Crystal & Symmetry & System & Method & Remark & Result \\
\hline
hexagonal ordered Sn$_{0.5}$Si$_{0.5}$C & #186 & -1.6% biaxial strain in the (0001) plane & PBE+D3(BJ) & - & energy relative to the unstrained cell 8.760 meV/atom; mean in-plane stress, positive in tension -6.859 GPa \\
monoclinic NiPt$_{3}$GeSi$_{3}$ & #6 & +1.6% biaxial strain in the (001) plane, other dimensions held & MACE-MPA-0 (machine-learned potential) & - & energy relative to the unstrained cell 8.255 meV/atom; mean in-plane stress, positive in tension 5.278 GPa \\
tetragonal NiPtCo$_{2}$Fe$_{2}$ & #99 & +1.2% biaxial strain in the (001) plane & MACE-MPA-0 (machine-learned potential) & - & energy relative to the unstrained cell 1.213 meV/atom; mean in-plane stress, positive in tension 1.344 GPa \\
orthorhombic ordered In$_{0.5}$Ga$_{0.5}$Te & #23 & +1% biaxial strain in the (100) plane & WC & - & energy relative to the unstrained cell 1.047 meV/atom; mean in-plane stress, positive in tension 0.527 GPa \\
tetragonal PbMg & #123 & +1.2% biaxial strain in the (001) plane & PBE+D3(BJ) & doubtful & energy relative to the unstrained cell 2.099 meV/atom \\
monoclinic NbAlO$_{4}$ & #12 & -0.5% uniaxial strain along [100] & PBE & - & energy relative to the unstrained cell 0.223 meV/atom; uniaxial stress, positive in tension -1.056 GPa \\
TiO2 & P3221 & +1.6% biaxial strain in the (0001) plane & PET-OMAD-S (machine-learned potential) & - & energy relative to the unstrained cell 1.987 meV/atom; mean in-plane stress, positive in tension 1.069 GPa \\
hexagonal Hg$_{3}$AsSe$_{4}$I & #186 & +3.38% shear strain between [1-100] and [11-20] & MACE-MPA-0+D3(BJ) (machine-learned potential) & - & energy relative to the unstrained cell 1.620 meV/atom; shear stress 0.525 GPa \\
monoclinic ZnRu$_{2}$Sr$_{6}$O$_{12}$ & #12 & +2.25% biaxial strain in the (001) plane, other dimensions held & PBE & - & energy relative to the unstrained cell 9.900 meV/atom; mean in-plane stress, positive in tension 4.973 GPa \\
VOCl & - & freestanding sheet, -1.2% biaxial strain in its plane & SevenNet-l3i5 (machine-learned potential) & - & energy relative to the unstrained cell 2.466 meV/atom; mean in-plane stress, positive in tension -1.544 N/m \\
InGa2AlP4 & Cm & -1% biaxial strain in the (010) plane & GFN1-xTB (tight binding) & - & energy relative to the unstrained cell 1.974 meV/atom; mean in-plane stress, positive in tension -1.400 GPa \\
tetragonal HfSrO$_{3}$ & #127 & -4.5% biaxial strain in the (110) plane & PBE & - & energy relative to the unstrained cell 73.13 meV/atom; mean in-plane stress, positive in tension -20.26 GPa \\
Ge2SiC & P3m1 & +3% biaxial strain in the (0001) plane, other dimensions held & PBE & - & energy relative to the unstrained cell 18.93 meV/atom; mean in-plane stress, positive in tension 5.745 GPa \\
delafossite CoPtO$_{2}$ & - & -3% uniaxial strain along [11-20] & r2SCAN & doubtful & energy relative to the unstrained cell 9.398 meV/atom \\
monoclinic Ti$_{6}$CN$_{5}$ & #10 & +3% uniaxial strain along [010], other dimensions held & r2SCAN & - & energy relative to the unstrained cell 13.49 meV/atom; uniaxial stress, positive in tension 15.05 GPa \\
tetragonal ZrSi$_{5}$N$_{8}$ & #82 & -1.5% biaxial strain in the (001) plane & LDA & - & energy relative to the unstrained cell 3.876 meV/atom; mean in-plane stress, positive in tension -3.939 GPa \\
B1 InN & - & -0.8% uniaxial strain along [001] & PBEsol & - & energy relative to the unstrained cell 0.510 meV/atom; uniaxial stress, positive in tension -1.720 GPa \\
trigonal InAuBaAs$_{2}$ & #156 & -3% uniaxial strain along [0001] & optB88-vdW & - & energy relative to the unstrained cell 4.683 meV/atom; uniaxial stress, positive in tension -1.707 GPa \\
hexagonal BN & #194 & +0.5% biaxial strain in the (0001) plane & rVV10 & - & energy relative to the unstrained cell 1.475 meV/atom; mean in-plane stress, positive in tension 5.110 GPa \\
hexagonal Li$_{3}$N & #191 & +2% biaxial strain in the (0001) plane & PBE & - & energy relative to the unstrained cell 3.969 meV/atom; mean in-plane stress, positive in tension 2.747 GPa \\
SnSSe & P3m1 & +1.2% biaxial strain in the (0001) plane & r²SCAN+D3(BJ) & - & energy relative to the unstrained cell 3.050 meV/atom; mean in-plane stress, positive in tension 1.667 GPa \\
C54 TiSi$_{2}$ & #70 & +1.5% uniaxial strain along [100] & MACE-MPA-0 (machine-learned potential) & - & energy relative to the unstrained cell 2.291 meV/atom; uniaxial stress, positive in tension 3.455 GPa \\
hexagonal HfSiO$_{4}$ & #187 & -1% biaxial strain in the (10-10) plane & SevenNet-0 (machine-learned potential) & - & energy relative to the unstrained cell 1.621 meV/atom; mean in-plane stress, positive in tension -1.100 GPa \\
m-HfO$_{2}$ & - & +2.4% biaxial strain in the (001) plane & MACE-MPA-0 (machine-learned potential) & - & energy relative to the unstrained cell 15.91 meV/atom; mean in-plane stress, positive in tension 8.792 GPa \\